DFT results

With GGA-PBEsol, we obtain for Pr2Ru3Ge5 (space group No. 128) an energy to lift an f electron into the empty bands, in the Hubbard-I limit of 3.6 eV.